Within RPBE//r2SCAN+rVV10, the reaction SiMe3Cl → C3H8ClSi* + H* (by C-H scission; SiMe3Cl = chlorotrimethylsilane) on clean Mo(110) surface (1.12 nm² cell) (remark: not checked against measurements) is found to have an E(adsorbed products) − E(separated reactants), with the surface annealed of -0.10 eV.